Calculated properties

Calculations on Sr2SbBr (R-3m) with PET-OMat-S (machine-learned potential) yield a bulk modulus K of 21 GPa.
With PET-OMat-S (machine-learned potential), we obtain for CoNiFeCu (Pmn21) (2/2 SL) a bulk modulus K of 147 GPa.
With PET-MAD-S 1.6+D3(BJ) (machine-learned potential), we obtain for ordered Ba0.5Sr0.5At2 (P-3m1) (1/1 SL) a bulk modulus K of 11 GPa.
Calculations on PdPtB (Pmn21) (1/1 SL) with r²SCAN yield a bulk modulus K of 204 GPa.
With GGA-PBEsol, we obtain for fluorite-type platinum dialuminide a bulk modulus K of 139 GPa.
With GGA-PBEsol, we obtain for zinc-blende ZnSe (F-43m) a bulk modulus K of 65 GPa. When it is measured, the bulk modulus is 62.4 GPa (zincblende).
With MACE-MPA-0 (machine-learned potential), we obtain for KRbGd2Se2S2 (P2/m) (1 + 1 superlattice) a bulk modulus K of 34 GPa.
Calculations on Pt4CoNi (P4/nmm) (2/2 SL) with GGA-PBEsol yield a bulk modulus K of 263 GPa.
Calculations on Cr4BC (P4/mbm) (2 + 2 superlattice) with SevenNet-0 (machine-learned potential) yield a bulk modulus K of 355 GPa.
Calculations on SiSn (F-43m) with MACE-MPA-0 (machine-learned potential) yield a bulk modulus K of 70 GPa.
Calculations on ordered AlSb0.5As0.5 (P-6m2) (1/1 SL) with GGA-PBEsol yield a bulk modulus K of 77 GPa.
Calculations on Rb2SrCaP2 (P-4m2) with BEEF-vdW yield a bulk modulus K of 21 GPa.